Calculated properties

## NpP (neptunium monophosphide) (space group Fm-3m, No. 225), Hf substituting for Np, substituted fraction x = 1/16
r2SCAN results
D(E) averaged from about 0.4 eV below to about 0.4 eV above E_F: 0.962 states/eV per atom
spin polarisation near the Fermi level: 62.96 %
net μ_spin per cell: 54.08 μB
largest atomic spin magnetic moment: 3.593 μB

## Zr5Pb3Se (space group P63/mcm), P substituting for Se, 1 in 4
r2SCAN results
lattice parameter along the a axis: 8.701 Å
lattice parameter c: 6.113 Å
average bond length at the dopant site (8 nearest neighbors): 2.737 Å
ΔV_atom/V_atom: -0.403 %

## Rb3TaSe2Po2 (space group Fmm2, No. 42), (110) slab, 8.5 Å thick layer
HSE06 results
calculated minimum direct band gap: 2.397 eV

## fluorite calcium fluoride, (311) slab, 11.4 Å thick layer
vdW-DF3-opt2 results
conduction band minimum below the vacuum level: 2.04 eV